Simulation summary

At the PW6B95-D3(BJ)//ωB97X-D3(BJ) level, the gas-phase ligand exchange Zr(N(CH3)2)4 + AlH3 → ZrH(N(CH3)2)3 + AlH2(N(CH3)2) (remark: not checked against measurements) shows a reaction enthalpy at 298 K of -6.4 kJ/mol.